Calculated properties

reaction in which HF₂⁻ cleaves the Zr–N bond of ZrF₃-NH₂, a model fragment of an oxidised zirconium nitride surface, in an aqueous medium, with 3 extra explicit water molecules and 1 M etchant, route where the new group first attaches to the metal / ωB97M-V/SMD//B3LYP-D4 (remark: this method missed its lab check; includes the metal's uptake of water; the metal may hold too few waters) / ΔG of the reactant complex vs. separated reactants (25 °C): -141.1 kJ/mol / ΔG_TS1 referenced to the separate reactants (Zr–F bond making and H transfer, T = 25 °C): -118.5 kJ/mol / Gibbs free energy of the first intermediate (bond intact, new non-water ligand on the metal) relative to the separated reactants at 25 °C: -173.7 kJ/mol / G_rel(TS2) at 25 °C (Zr–F bond making, isolated reactants = 0): -151.6 kJ/mol / Gibbs energy of the 2nd intermediate with respect to the infinitely separated reactants at 25 °C (bond retained, new group other than water coordinated to the metal): -210.7 kJ/mol / TS3 free energy vs. free reactants (Zr-N bond rupture, 25 °C): -167.9 kJ/mol
attack of HF(aq) that breaks the Si–N bond of Si(OH)₃-NH₂ (a cluster representing silicon nitride), associative attack at 1 molar etchant, with 6 more water molecules included explicitly / PBE0-D3(BJ)/SMD//B3LYP-D4 (remark: this method missed its lab check) / ΔG of the reactant complex vs. separated reactants (25 °C): -15.7 kJ/mol / Gibbs free energy of the first transition state (Si-F bond formation) relative to the separated reactants at 25 °C: 20.4 kJ/mol / Gibbs energy of the addition intermediate at 25 °C measured from the isolated reactants: -38.2 kJ/mol / free energy of the second transition state (Si–N bond breaking and hydrogen transfer) with respect to the isolated reactants at 25 °C: -17.5 kJ/mol / ΔG of the product complex vs. separated reactants (25 °C): -51.3 kJ/mol
aqueous reaction In(OH)₂(H₂O)-OSi(OH)₃ + HF (In–O cleavage, In silicate cluster model), with 3 extra explicit water molecules and 1 M etchant, route where the new group first attaches to the metal / PBE0-D3(BJ)/SMD//B3LYP-D4 (remark: this method missed its lab check; includes the metal's uptake of water; the metal may hold too few waters; forms with a further bridge, which can be much lower, were left out) / ΔG of the reactant complex vs. separated reactants (25 °C): -45.1 kJ/mol / Gibbs free energy of the first transition state (In-F bond formation) relative to the separated reactants at 25 °C: -9.6 kJ/mol
aqueous H₂O₂/F⁻ oxidation of the Ge-Si bond in a GeH₂(OH)-SiH₃ cluster representing SiGe, multi-step oxidation pathway, 3 extra explicit waters, 1 mol L⁻¹ pre-associated etchant / PBE0-D3(BJ)/SMD//B3LYP-D4 (remark: this method missed its lab check) / ΔG of the reactant complex vs. separated reactants (25 °C): 8.7 kJ/mol / free energy of TS1 with respect to the isolated reactants at 25 °C (Si–O formation with 2 H transfers): 65.8 kJ/mol / relative Gibbs energy of the intermediate (bond unbroken, 25 °C, separated reactants = 0): 54.6 kJ/mol / Gibbs energy of the second transition state relative to the separated reactants (Ge-O forms, Ge-Si breaks and O-O breaks, 25 °C): 70.6 kJ/mol / ΔG of the product complex vs. separated reactants (25 °C): -413.3 kJ/mol
Si-N bond breaking in silicon oxynitride (modeled by the cluster Si(OSiH₃)(NH₂)₂-NHSiH₃) by H2O with assistance from NH₃ in aqueous solution, associative attack at 1 molar etchant, with 3 more water molecules included explicitly / r2SCAN-D4/SMD//B3LYP-D4 (remark: this method missed its lab check) / ΔG of the reactant complex vs. separated reactants (25 °C): 17.3 kJ/mol / Gibbs free energy of the first transition state (Si-O bond formation) relative to the separated reactants at 25 °C: 46.0 kJ/mol / free-energy difference at 25 °C (first intermediate, an adduct, minus separated reactants): 38.6 kJ/mol / free energy of intermediate 2 (an adduct) with respect to the isolated reactants at 25 °C: 35.4 kJ/mol / ΔG(separated reactants → adduct IM3) at 25 °C: -11.4 kJ/mol / Gibbs free energy of the fourth transition state (H transfer) relative to the separated reactants at 25 °C: 32.0 kJ/mol
the aqueous cleavage of the B-O bond of B(OH)F-OSi(OH)3 (a cluster model of borosilicate glass) by H2PO4⁻, 3 further explicit waters, etchant at 1 mol/L, associative path / r2SCAN-D4/SMD//B3LYP-D4 (remark: this method missed its lab check) / ΔG of the reactant complex vs. separated reactants (25 °C): -6.4 kJ/mol / Gibbs energy of the addition intermediate at 25 °C measured from the isolated reactants: -27.6 kJ/mol / free energy of the second transition state (B–O bond breaking and hydrogen transfer) with respect to the isolated reactants at 25 °C: 11.0 kJ/mol / ΔG of the product complex vs. separated reactants (25 °C): -17.1 kJ/mol
HfF₃-NH₂ + HF reaction in water (Hf–N cleavage, cluster model of an oxidized Hf nitride surface), with 3 extra explicit water molecules and 1 M etchant, route where the new group first attaches to the metal / LC-ωPBE-D3(BJ)/SMD//B3LYP-D4 (remark: this method missed its lab check; includes the metal's uptake of water; the metal may hold too few waters) / ΔG of the reactant complex vs. separated reactants (25 °C): -161.8 kJ/mol / ΔG_TS1 referenced to the separate reactants (Hf–F bond making and H transfer, T = 25 °C): -109.4 kJ/mol / G(intermediate) − G(separated reactants) at 25 °C (bond intact, new non-aqua ligand on the metal): -196.4 kJ/mol / free energy of the second transition state (Hf–N bond breaking) relative to the isolated reactants at 25 °C: -145.7 kJ/mol / ΔG of the product complex vs. separated reactants (25 °C): -203.2 kJ/mol
H₃PO₄-promoted hydrolytic Ge-H bond rupture in the GeH₂(GeH₃)-H germanium cluster in water, 3 extra explicit H2O, [etchant] = 1 M, direct route, no adduct / ωB97M-V/C-PCM//B3LYP-D4 (remark: this method missed its lab check) / ΔG of the reactant complex vs. separated reactants (25 °C): 42.6 kJ/mol / ΔG(separated reactants → TS) at 25 °C for Ge–H rupture accompanied by Ge–O formation and 2 H transfers: 170.5 kJ/mol / ΔG of the product complex vs. separated reactants (25 °C): 40.5 kJ/mol
NbO(OH)₂-NHNbO(OH)₂ + HCl reaction in water (Nb–N cleavage, cluster model of an oxidized Nb nitride surface), via initial addition of the incoming ligand to the metal, 1 M etchant as a preformed complex, 3 added explicit waters / LC-ωPBE-D3(BJ)/SMD//B3LYP-D4 (remark: this method missed its lab check; includes the metal's uptake of water; the metal may hold too few waters; forms with a further bridge, which can be much lower, were left out) / ΔG of the reactant complex vs. separated reactants (25 °C): -95.7 kJ/mol / G(intermediate) − G(separated reactants) at 25 °C (bond intact, new non-aqua ligand on the metal): -106.9 kJ/mol / free energy of the second transition state (Nb–N bond breaking and hydrogen transfer) with respect to the isolated reactants at 25 °C: -71.9 kJ/mol / ΔG of the product complex vs. separated reactants (25 °C): -148.2 kJ/mol
the aqueous cleavage of the Si-N bond of Si(NH2)(OH)2-N(SiH3)2 (a cluster model of silicon nitride) by two HF, 3 further explicit waters, etchant at 1 mol/L, its parts already together, associative path / LC-ωPBE-D3(BJ)/SMD//B3LYP-D4 (remark: this method missed its lab check) / ΔG of the reactant complex vs. separated reactants (25 °C): -9.8 kJ/mol / Gibbs free energy of the first transition state (Si-F bond formation) relative to the separated reactants at 25 °C: 10.6 kJ/mol / free-energy difference at 25 °C (first intermediate, an adduct, minus separated reactants): -23.3 kJ/mol / Gibbs free energy of TS2 (Si–F bond formation with H transfer) relative to the separated reactants at 25 °C: 10.3 kJ/mol / free energy of intermediate 2 (an adduct) with respect to the isolated reactants at 25 °C: -8.3 kJ/mol / Gibbs free energy change at 25 °C from the separated reactants to the third transition state (2 H transfers): -4.9 kJ/mol
the aqueous oxidation of the Si-Si bond of Si(OH)3-Si(SiH3)2GeH3 (a cluster model of SiGe) by peracetic acid, 3 further explicit waters, etchant at 1 mol/L, multistep oxidation / LC-ωPBE-D3(BJ)/SMD//B3LYP-D4 (remark: this method missed its lab check) / ΔG of the reactant complex vs. separated reactants (25 °C): 9.6 kJ/mol / ΔG_TS1 referenced to the separate reactants (Si–O bond making and H transfer, T = 25 °C): 72.8 kJ/mol / free-energy difference at 25 °C (first intermediate, an adduct, minus separated reactants): 65.2 kJ/mol / free energy of intermediate 2 (an adduct) with respect to the isolated reactants at 25 °C: 46.6 kJ/mol / third-transition-state Gibbs energy measured from the separated reactants, for formation of the Si-O bond, breaking of the Si-Si and O-O bonds and transfer of H, 25 °C: 83.5 kJ/mol / ΔG of the product complex vs. separated reactants (25 °C): -496.7 kJ/mol
the aqueous cleavage of the Si-N bond of Si(OPO(OH)2)(OH)2-NHSiH3 (a cluster model of nitride in phosphoric acid) by H2F3⁻, 3 further explicit waters, etchant at 1 mol/L, associative path / LC-ωPBE-D3(BJ)/SMD//B3LYP-D4 (remark: this method missed its lab check) / ΔG of the reactant complex vs. separated reactants (25 °C): -14.1 kJ/mol / ΔG_TS1 referenced to the separate reactants (Si–F bond making and H transfer, T = 25 °C): 8.6 kJ/mol / Gibbs energy of the addition intermediate at 25 °C measured from the isolated reactants: -42.4 kJ/mol / free energy of the second transition state (Si–N bond breaking) relative to the isolated reactants at 25 °C: -33.7 kJ/mol / ΔG of the product complex vs. separated reactants (25 °C): -82.0 kJ/mol
aqueous Ge–O bond hydrolysis in the SiGe oxide cluster model Ge(OH)₃-OSiH₃, associative mechanism, in pure water, 6 extra water molecules treated explicitly / PBE0-D3(BJ)/SMD//B3LYP-D4 (remark: this method missed its lab check) / ΔG of the reactant complex vs. separated reactants (25 °C): 8.1 kJ/mol / free-energy difference at 25 °C (first intermediate, an adduct, minus separated reactants): 27.0 kJ/mol / free energy of intermediate 2 (an adduct) with respect to the isolated reactants at 25 °C: 33.0 kJ/mol / ΔG(TS3, H transfer) vs. separated reactants at 25 °C: 41.0 kJ/mol / ΔG(separated reactants → adduct IM3) at 25 °C: 38.3 kJ/mol / TS4 Gibbs energy ΔG referenced to the separate reactants at 25 °C (Ge–O bond rupture): 41.6 kJ/mol
hydrolytic cleavage of the Si-C linkage of Si(OH)₃-CF₃ by H₃O⁺(aq) (cluster model, low-k film as deposited or plasma-treated), associative attack at 1 molar etchant, with 3 more water molecules included explicitly / ωB97M-V/C-PCM//B3LYP-D4 (remark: this method missed its lab check; probably too high, as the hydronium must stay beside the bond) / ΔG of the reactant complex vs. separated reactants (25 °C): 38.1 kJ/mol / ΔG_TS1 referenced to the separate reactants (Si–O bond making and H transfer, T = 25 °C): 113.6 kJ/mol / Gibbs energy of the addition intermediate at 25 °C measured from the isolated reactants: 106.4 kJ/mol / ΔG(TS2) vs. separated reactants (Si–C scission, 2 H transfers, 25 °C): 168.8 kJ/mol / ΔG of the product complex vs. separated reactants (25 °C): -56.8 kJ/mol
aqueous hydrolysis of the Si–N bond in the silicon nitride cluster model Si(NHSiH₃)₂F–NHSiH₃, assisted by acetic acid, associative attack at 1 molar etchant, with 3 more water molecules included explicitly / ωB97M-V/SMD//B3LYP-D4 (remark: this method missed its lab check) / ΔG of the reactant complex vs. separated reactants (25 °C): 21.6 kJ/mol / Gibbs free energy of the first transition state (Si-O bond formation) relative to the separated reactants at 25 °C: 40.5 kJ/mol / free-energy difference at 25 °C (first intermediate, an adduct, minus separated reactants): 35.7 kJ/mol / relative free energy of the second transition structure (H transfer) at 25 °C, with the sum of the isolated reactants set to zero: 40.9 kJ/mol / free energy of intermediate 2 (an adduct) with respect to the isolated reactants at 25 °C: 29.7 kJ/mol / ΔG(separated reactants → adduct IM3) at 25 °C: 10.3 kJ/mol
aqueous reaction of HF₂⁻ and NH₄⁺ with Si(NHSiH₃)(NH₂)₂-NHSiH₃ (a model cluster for Si3N4) that breaks the Si–N bond, 3 additional explicit water molecules, 1 M preassociated etchant, associative pathway / r2SCAN-D4/SMD//B3LYP-D4 (remark: this method missed its lab check) / ΔG of the reactant complex vs. separated reactants (25 °C): 6.0 kJ/mol / Gibbs free energy of the first transition state (Si-F bond formation) relative to the separated reactants at 25 °C: 14.3 kJ/mol / free-energy difference at 25 °C (first intermediate, an adduct, minus separated reactants): -50.3 kJ/mol / relative free energy of the second transition structure (H transfer) at 25 °C, with the sum of the isolated reactants set to zero: -39.0 kJ/mol / free energy of intermediate 2 (an adduct) with respect to the isolated reactants at 25 °C: -36.8 kJ/mol / TS3 free energy referenced to the free reactants (Si-F bond making, 25 °C): -4.3 kJ/mol
water attack on cluster-modeled SiGe (Ge(SiH₃)(OH)₂-SiH₃) with Ge-Si bond rupture in aqueous solution, associative mechanism, in pure water, 4 extra water molecules treated explicitly / PBE0-D3(BJ)/SMD//B3LYP-D4 (remark: this method missed its lab check) / ΔG of the reactant complex vs. separated reactants (25 °C): 12.2 kJ/mol / free-energy difference at 25 °C (first intermediate, an adduct, minus separated reactants): 82.5 kJ/mol / free energy of the second transition state (Ge–Si bond breaking) relative to the isolated reactants at 25 °C: 144.8 kJ/mol / relative Gibbs energy ΔG of INT2 (bond cleaved, incoming group bound to the central atom, 25 °C, separated reactants as zero): 140.8 kJ/mol / ΔG(TS3, H transfer) vs. separated reactants at 25 °C: 142.0 kJ/mol / ΔG of the product complex vs. separated reactants (25 °C): 0.1 kJ/mol
aqueous reaction between HF and SiF₃-CH₂CH₂SiH₃ (a cluster analogue of SiC or SiCO) that breaks the Si–C linkage, associative attack at 1 molar etchant, with 3 more water molecules included explicitly / r2SCAN-D4/SMD//B3LYP-D4 (remark: this method missed its lab check) / ΔG of the reactant complex vs. separated reactants (25 °C): 29.1 kJ/mol / free energy of TS1 with respect to the isolated reactants at 25 °C (Si–F formation with 2 H transfers): 39.8 kJ/mol / Gibbs energy of the addition intermediate at 25 °C measured from the isolated reactants: 23.3 kJ/mol / Gibbs energy of the second transition state relative to the separated reactants (Si-O forms, Si-C breaks and 2 H transfers, 25 °C): 118.7 kJ/mol / ΔG of the product complex vs. separated reactants (25 °C): -81.4 kJ/mol
aqueous Si–Si bond cleavage in SiH(SiH₃)F-SiH₃ (a cluster model of silicon) by H2O with the assistance of NH₃, associative attack at 1 molar etchant, with 3 more water molecules included explicitly / ωB97M-V/C-PCM//B3LYP-D4 (remark: this method missed its lab check) / ΔG of the reactant complex vs. separated reactants (25 °C): 22.4 kJ/mol / ΔG_TS1 referenced to the separate reactants (Si–O bond making and H transfer, T = 25 °C): 27.1 kJ/mol / Gibbs energy of the addition intermediate at 25 °C measured from the isolated reactants: 20.0 kJ/mol / G_rel(TS2) for Si-Si scission and H transfer (T = 25 °C, isolated reactants = 0): 50.9 kJ/mol / ΔG of the product complex vs. separated reactants (25 °C): -82.8 kJ/mol
SiHF-Si bond along an edge of a ten-atom silicon cage with H caps, as on Si(100), under aqueous H₂O₂/HCl oxidation, 3 more explicit waters, c(etchant) = 1 mol/L, etchant preassembled, oxidation in one step / ωB97M-V/C-PCM//B3LYP-D4 (remark: this method missed its lab check) / ΔG of the reactant complex vs. separated reactants (25 °C): 34.4 kJ/mol / Gibbs energy barrier ΔG‡ from separated reactants, Si-Si and O-O rupture with 3 Si-O bonds formed and 2 H transfers, 25 °C: 94.9 kJ/mol / ΔG of the product complex vs. separated reactants (25 °C): -483.7 kJ/mol
aqueous Si-B bond cleavage of SiF₃-BH₃⁻ (boron-doped silicon cluster model) by HF₂⁻, associative attack at 1 molar etchant, with 3 more water molecules included explicitly / ωB97M-V/C-PCM//B3LYP-D4 (remark: this method missed its lab check; continuum solvation is poor at so high a charge) / ΔG of the reactant complex vs. separated reactants (25 °C): 40.8 kJ/mol / ΔG_TS1 referenced to the separate reactants (Si–F bond making and H transfer, T = 25 °C): 74.6 kJ/mol / free-energy difference at 25 °C (first intermediate, an adduct, minus separated reactants): 73.0 kJ/mol / relative free energy of the second transition structure (H transfer) at 25 °C, with the sum of the isolated reactants set to zero: 117.7 kJ/mol / free energy of intermediate 2 (an adduct) with respect to the isolated reactants at 25 °C: 21.6 kJ/mol / TS3 free energy vs. free reactants (Si-B bond rupture, 25 °C): 52.5 kJ/mol
the aqueous cleavage of the Si-O bond of Si(OSiH3)(OH)2-OH (a cluster model of SiO2) by two HF, 3 further explicit waters, etchant at 1 mol/L, its parts already together, associative path / PBE0-D3(BJ)/SMD//B3LYP-D4 (remark: this method missed its lab check) / ΔG of the reactant complex vs. separated reactants (25 °C): 18.1 kJ/mol / ΔG_TS1 referenced to the separate reactants (Si–F bond making and H transfer, T = 25 °C): 60.9 kJ/mol / free-energy difference at 25 °C (first intermediate, an adduct, minus separated reactants): 40.1 kJ/mol / Gibbs energy ΔG at 25 °C of transition state 2 (3 hydrogen transfers) referenced to infinitely separated reactants: 44.0 kJ/mol / free energy of intermediate 2 (an adduct) with respect to the isolated reactants at 25 °C: 22.7 kJ/mol / ΔG(separated reactants → adduct IM3) at 25 °C: 28.2 kJ/mol
aqueous Si–Si bond cleavage in SiHF₂-SiH₃ (a cluster model of silicon) by H2O with the assistance of NH₃, associative attack at 1 molar etchant, with 3 more water molecules included explicitly / PBE0-D3(BJ)/SMD//B3LYP-D4 (remark: this method missed its lab check) / ΔG of the reactant complex vs. separated reactants (25 °C): 27.2 kJ/mol / free energy of TS1 with respect to the isolated reactants at 25 °C (Si–O formation with 2 H transfers): 21.4 kJ/mol / free-energy difference at 25 °C (first intermediate, an adduct, minus separated reactants): -22.3 kJ/mol / Gibbs energy change from the separated reactants to transition state 2 (Si–Si bond scission) at 25 °C: 30.5 kJ/mol / relative Gibbs energy ΔG of INT2 (bond cleaved, incoming group bound to the central atom, 25 °C, separated reactants as zero): 15.2 kJ/mol / Gibbs free energy change at 25 °C from the separated reactants to the third transition state (2 H transfers): 20.0 kJ/mol
reaction of the silicon oxynitride model cluster Si(OSiH₃)₃-NHSiH₃ with aqueous H₂F₃⁻ to break the Si–N bond, associative attack at 1 molar etchant, with 3 more water molecules included explicitly / LC-ωPBE-D3(BJ)/SMD//B3LYP-D4 (remark: this method missed its lab check) / ΔG of the reactant complex vs. separated reactants (25 °C): 31.9 kJ/mol / free energy of TS1 with respect to the isolated reactants at 25 °C (Si–F formation with 2 H transfers): 59.1 kJ/mol / free-energy difference at 25 °C (first intermediate, an adduct, minus separated reactants): 38.7 kJ/mol / relative free energy of the second transition structure (H transfer) at 25 °C, with the sum of the isolated reactants set to zero: 48.0 kJ/mol / free energy of intermediate 2 (an adduct) with respect to the isolated reactants at 25 °C: 6.7 kJ/mol / TS3 free energy vs. free reactants (Si-N bond rupture, 25 °C): 24.5 kJ/mol
hydrolysis of the B-O bond in B(OH)₂-OSi(OH)₃ (a borosilicate glass cluster model) by water in aqueous solution, associative mechanism, in pure water, 6 extra water molecules treated explicitly / PBE0-D3(BJ)/SMD//B3LYP-D4 (remark: this method missed its lab check) / ΔG of the reactant complex vs. separated reactants (25 °C): 0.4 kJ/mol / Gibbs free energy of the first transition state (B-O bond formation) relative to the separated reactants at 25 °C: 33.5 kJ/mol / free-energy difference at 25 °C (first intermediate, an adduct, minus separated reactants): 22.9 kJ/mol / free energy of intermediate 2 (an adduct) with respect to the isolated reactants at 25 °C: 23.2 kJ/mol / ΔG(TS3, H transfer) vs. separated reactants at 25 °C: 35.4 kJ/mol / ΔG(separated reactants → adduct IM3) at 25 °C: 35.7 kJ/mol
attack of HF(aq) that breaks the Si–N bond of SiF₃-NHSiF₃ (a cluster representing silicon nitride), associative attack at 1 molar etchant, with 3 more water molecules included explicitly / ωB97M-V/SMD//B3LYP-D4 (remark: this method missed its lab check) / ΔG of the reactant complex vs. separated reactants (25 °C): 19.1 kJ/mol / free energy of TS1 with respect to the isolated reactants at 25 °C (Si–F formation with 2 H transfers): 24.0 kJ/mol / free-energy difference at 25 °C (first intermediate, an adduct, minus separated reactants): -23.4 kJ/mol / G_rel(TS2) at 25 °C (Si–O bond making, isolated reactants = 0): 5.8 kJ/mol / free energy of intermediate 2 (an adduct) with respect to the isolated reactants at 25 °C: 3.5 kJ/mol / ΔG(separated reactants → adduct IM3) at 25 °C: -41.2 kJ/mol
aqueous-phase reaction Si(OH)₃-Si(SiH₃)(GeH₃)₂ + F⁻ (Si–Si cleavage, SiGe cluster model), associative attack at 1 molar etchant, with 3 more water molecules included explicitly / PBE0-D3(BJ)/SMD//B3LYP-D4 (remark: this method missed its lab check) / ΔG of the reactant complex vs. separated reactants (25 °C): 10.0 kJ/mol / Gibbs free energy of the first transition state (Si-F bond formation) relative to the separated reactants at 25 °C: 44.0 kJ/mol / free-energy difference at 25 °C (first intermediate, an adduct, minus separated reactants): 28.9 kJ/mol / Gibbs energy change from the separated reactants to transition state 2 (Si–Si bond scission) at 25 °C: 33.5 kJ/mol / relative Gibbs energy ΔG of INT2 (bond cleaved, incoming group bound to the central atom, 25 °C, separated reactants as zero): -8.1 kJ/mol / ΔG(TS3, H transfer) vs. separated reactants at 25 °C: 9.0 kJ/mol
the aqueous cleavage of the Si-N bond of Si(NH2)2(OH)-N(SiH3)2 (a cluster model of silicon nitride) by H2PO4⁻, 3 further explicit waters, etchant at 1 mol/L, associative path / LC-ωPBE-D3(BJ)/SMD//B3LYP-D4 (remark: this method missed its lab check) / ΔG of the reactant complex vs. separated reactants (25 °C): -0.9 kJ/mol / Gibbs free energy of the first transition state (Si-O bond formation) relative to the separated reactants at 25 °C: 28.7 kJ/mol / free-energy difference at 25 °C (first intermediate, an adduct, minus separated reactants): 22.4 kJ/mol / relative free energy of the second transition structure (H transfer) at 25 °C, with the sum of the isolated reactants set to zero: 23.4 kJ/mol / free energy of intermediate 2 (an adduct) with respect to the isolated reactants at 25 °C: -20.8 kJ/mol / ΔG(TS3, H transfer) vs. separated reactants at 25 °C: 1.1 kJ/mol
aqueous-phase scission of the aluminum–nitrogen bond in AlCl₂(H₂O)-NH₂ (a molecular model for AlN) by the OH⁻ ion, hydrolysis reaction, 3 additional explicit waters, etchant concentration 1 mol/L / PBE0-D3(BJ)/SMD//B3LYP-D4 (remark: this method missed its lab check; includes the metal's uptake of water; the metal may hold too few waters) / ΔG of the reactant complex vs. separated reactants (25 °C): -49.6 kJ/mol / Gibbs free energy of activation for Al–N bond cleavage at 25 °C relative to the separated reactants: -20.1 kJ/mol / ΔG of the product complex vs. separated reactants (25 °C): -51.0 kJ/mol
aqueous oxidation of the Ge-Ge bond of GeH3-GeH3 (a cluster model of germanium) by H2O2 with HF, 3 more explicit waters, c(etchant) = 1 mol/L, etchant preassembled, oxidation in one step / LC-ωPBE-D3(BJ)/SMD//B3LYP-D4 (remark: this method missed its lab check) / ΔG of the reactant complex vs. separated reactants (25 °C): 22.2 kJ/mol / ΔG_TS relative to separated reactants, 2 Ge-O bond formations, Ge-Ge scission, O-O scission and H transfer, 25 °C: 196.6 kJ/mol / ΔG of the product complex vs. separated reactants (25 °C): -339.8 kJ/mol
Al–N bond cleavage in Al(OH)₂(H₂O)-NHAl(OH)₂(H₂O) (a cluster model of AlN) by HCl in aqueous solution, 3 extra explicit H2O, [preassociated etchant] = 1 M, direct route, no adduct / ωB97M-V/C-PCM//B3LYP-D4 (remark: this method missed its lab check; includes the metal's uptake of water; the metal may hold too few waters; forms with a further bridge, which can be much lower, were left out) / ΔG of the reactant complex vs. separated reactants (25 °C): -61.1 kJ/mol / Gibbs energy at 25 °C of the activated complex (forming Al···Cl, breaking Al···N) minus that of the isolated reactants: -6.6 kJ/mol / ΔG of the product complex vs. separated reactants (25 °C): -90.0 kJ/mol
aqueous cleavage of the Si-O bond of Si(OH)3-OB(OH)3⁻ (a cluster model of borosilicate glass) by water (helped by NH3), associative attack at 1 molar etchant, with 3 more water molecules included explicitly / ωB97M-V/C-PCM//B3LYP-D4 (remark: this method missed its lab check) / ΔG of the reactant complex vs. separated reactants (25 °C): 26.5 kJ/mol / ΔG_TS1 referenced to the separate reactants (Si–O bond making and H transfer, T = 25 °C): 68.1 kJ/mol / free-energy difference at 25 °C (first intermediate, an adduct, minus separated reactants): 60.5 kJ/mol / free energy of intermediate 2 (an adduct) with respect to the isolated reactants at 25 °C: 37.6 kJ/mol / TS3 free energy vs. free reactants (Si-O bond rupture, 25 °C): 41.4 kJ/mol / ΔG of the product complex vs. separated reactants (25 °C): 20.4 kJ/mol